DFT results

crystal & symmetry & case & functional & calculated bandgap [eV] & experimental value \\
\hline
CdPSe$_{3}$ & R$\bar{3}$ & ε$_{biax}$ = -2% in the (0001) plane & HSE06@PBE & 2.25 & unstrained CdPSe3 (rhombohedral, R-3): band gap 2.28 eV \\
ordered Cd$_{0.5}$Mg$_{0.5}$F$_{2}$ & Cmmm & - & GW (G₀W₀@PBE) & 7.60 & - \\
ordered WS$_{1.5}$Se$_{0.5}$ & - & nanosheet & DFT-r2SCAN & 1.99 & - \\
AgMg$_{14}$Sb & P$\bar{6}$m2 & -1% strain applied along the [0001] axis & TPSS & 0.00 & - \\
wurtzite AlN & P63mc & -2.4% biaxial strain in the (0001) plane, other dimensions held & GW (G₀W₀@LDA) & 6.69 & unstrained AlN (2H, P63mc): band gap 6.2 eV (direct) \\
cinnabar mercuric telluride & - & - & HSE06@PBE & 0.70 & HgTe (F-43m): band gap 0.0 eV (300 K) \\
Al$_{3}$Zr$_{4}$ & P6/mmm & ε$_{biax}$ = -2.4% in the (0001) plane & DFT-r2SCAN & 0.00 & unstrained Al3Zr4 (P6/mmm): band gap 0 eV (metallic, no gap) \\
ZrHfSiO6 & P2221 & P2221 order with 100% unlike pairs & DFT-PBEsol & 4.72 & - \\